First-principles data

crystal	case	functional	remark	Rh-C bond length in the transition state (breaking bond) [angstrom]	transition-state imaginary-mode wavenumber with immobile slab atoms, sign dropped [cm-1]	net Bader charge of the adsorbate at the transition state [e]	zero-point vibrational energy correction to the forward reaction barrier [eV]
reaction Rh(C2H4)2(Cp)* → Rh(C2H4)(Cp)* + C2H4* on Rh(211) precovered with 1.7 (Cp) per nm²	periodic surface cell of 1.78 square nanometres	rev-vdW-DF2	the layer rearranges into a higher form than its reference, and a lower one may exist; the search may have missed a lower arrangement of the layer	2.32	102	-0.39	-0.01